DFT-PBE gives AuIn<sub>2</sub>Sn<sub>2</sub> (C2/m) an atomic volume of 25.7 Å3/atom.
PBE+D3(BJ) predicts that ordered W<sub>0.75</sub>Mo<sub>0.25</sub>Te<sub>2</sub> (Pm) (uniaxial strain ∥ [001]: +0.75%) has a longest center-to-vertex distance in the Te coordination polyhedron of 2.817 Å and a mean lateral strain ε<sub>lat</sub> of -0.119 %.